First-principles data

r2SCAN+rVV10 gives the reaction PCl3(g) → PCl2* + Cl* (dissociative adsorption) at the two atoms of one dimer (bare Si and bare Si) on otherwise Cl-covered Si(001)-2×1 (2.36 nm² cell) a length of the new P-Si bond in the product of 2.33 Å and a length of the new Cl-Si bond in the product of 2.06 Å.